r²SCAN predicts that SrMgRhCu (space group R3m) has an ωp of 4.42 eV, an rms electron group velocity at EF of 5.89 ×10⁵ m/s, a bulk resistivity × electron mean free path of 15.2 ×10⁻¹⁶ Ω m², a minimum plasma frequency of 3.28 eV, an ωp,max of 4.90 eV and a ρλ product along the best axis of 12.4 ×10⁻¹⁶ Ω m². r²SCAN predicts that CaGdPd4In2 (space group P-6m2) has a calcium electric field gradient (Vzz) of -2.09 ×10²¹ V/m², an asymmetry parameter of the electric field gradient at Ca of 0.00, an absolute value of the nuclear quadrupole coupling constant of calcium of 2.07 MHz, a highest nuclear quadrupole resonance frequency of calcium of 0.443 MHz, a gadolinium electric field gradient (Vzz) of -9.09 ×10²¹ V/m² and an asymmetry parameter of the electric field gradient at Gd of 0.02. HSE predicts that Fr2HgCl2F2 (space group I4/mmm, #139) has a calculated minimum direct band gap of 4.62 eV, a calculated electronic band gap Eg with SOC included of 3.58 eV and a calculated minimum direct band gap with spin-orbit coupling of 4.36 eV. r²SCAN gives LiEu3SiO4Cl3 (space group Pmna) a silicon electric field gradient (Vzz) of 0.49 ×10²¹ V/m² and an asymmetry parameter of the electric field gradient at Si of 0.63. r²SCAN predicts that Ca5YMg6 (space group Immm, #71) (remark: metallic, and in good metals electrons carry most of the heat) has a ratio of bulk to shear moduli (K/G) of 1.63, a longitudinal elastic wave velocity (vl) of 5.19 km s⁻¹, a speed of sound (transverse waves) of 3.02 km s⁻¹, a Debye velocity of 3.35 km s⁻¹, a θ_Debye of 318 K and a lower limit of lattice thermal conductivity of 0.64 W/(m·K). r²SCAN gives Y5ZrPt6 (space group Immm, #71) a Re(ε) at 633 nm of -3.0 and a dielectric loss factor ε″ at 633 nm wavelength of 12. r²SCAN gives V4Al5 (space group C2/m, #12) an elastic constant C46 of 13.2 GPa. r2SCAN+rVV10 predicts that Rb3SbSe3 (space group P213, #198) has a ⟨V_Bader⟩(Rb) of 29.6 Å^3, a ⟨V_Bader⟩(Sb) of 34.8 Å^3 and a ⟨V_Bader⟩(Se) of 44.4 Å^3.